Q: What does r2SCAN give for shandite-type Ni₃In₂Se₂ (under an applied pressure of 16 GPa)?
A: The min. optical phonon freq. at Γ (imag. as negative) is 98.49 1/cm.

Task: estimate the PBEsol+D3 result for Cd2 S5 Se1 Zn4 (space group P1) (+3% uniaxial strain parallel to [001]).
Answer: ΔE vs. the undeformed cell 4.212 meV per atom and σ (uniaxial, tension positive) 2.202 GPa

Q: What does HSE06 give for Mg1 O2 Zn1 (space group I4₁/amd) (remark: without LO-TO splitting)?
A: The highest-frequency Γ mode without LO–TO splitting is 514 1/cm.

Task: estimate the r2SCAN result for As2 Ga1 In2 Sb1 (space group P3m1) (+1.6% uniaxial strain parallel to [0001]).
Answer: atomic volume 29.0 Å^3/atom

Task: estimate the rMS-RPBEl result for Al1 Au1 Ta1 (space group P4/nmm).
Answer: DOS within ~0.2 eV of EF 0.476 states/eV per atom

Task: estimate the BLYP+SOC result for Fe2 Pd1 Pt1 (space group P4/mmm) (ε_biax = +2.4% in the (001) plane, all other strains zero).
Answer: DOS within ~0.2 eV of EF 0.799 states/eV per atom, maximum site-projected spin moment 2.947 Bohr magnetons and largest single-atom μ_orb (magnitude) 0.106 Bohr magnetons

Task: estimate the PBEsol result for Ag1 Rh2 Zn3 (space group Cmmm).
Answer: min. optical phonon freq. at Γ (imag. as negative) 78.81 1/cm

Q: What does rev-vdW-DF2 give for zinc-blende MgS?
A: The formation enthalpy is -1.57 eV atom⁻¹.
In experiments on MgS (Fm-3m), the formation enthalpy is -347.5 kJ/mol, or -1.801 eV/atom.